Computed values

Task: estimate the DFT (r2SCAN) result for a neutral O vacancy in rutile GeO2 [P42/mnm] (24-atom cell, O-rich).
Answer: E_f 5.18 eV

Q: What does DFT (PBE) give for the zirconium(III) nitride(10-10) surface [P63/mmc] (film thickness 8.3 Å)?
A: The work function φ is 3.42 eV.
Experiment gives ZrN (Fm-3m) a work function of 3.9 eV.